Computed values

Compound	Space group	Functional	Result
Ba$_{3}$La intermetallic	P-6m2	vdW-DF3-opt1	lowest zone-center optical phonon frequency (negative if imaginary) 22.98 cm⁻¹
K$_{2}$MgGeSe$_{4}$	I-42m	PBEsol	lowest zone-center optical phonon frequency (negative if imaginary) 77.83 cm⁻¹; ⟨ε$_{∞}$⟩ 5.481; n$_{∞}$ (orientational average) 2.341; birefringence (n$_{e}$ − n$_{o}$) 0.189
hafnium nickel silicide HfNiSi$_{2}$	Pmn2$_{1}$	HSE06	lowest zone-center optical phonon frequency (negative if imaginary) 83.91 cm⁻¹
Mg2BN2Br	C2/c	r2SCAN	lowest zone-center optical phonon frequency (negative if imaginary) 66.59 cm⁻¹